formula; method; (+/−) transition level depth [eV]; U parameter of the defect centre [eV]; photoionisation energy [eV]
Sn dopant in Al₂₄Ga₂₄N₄₈ under an applied strain of −1%; VASP (PBEsol, Makov-Payne); -0.220; 0.526; 1.01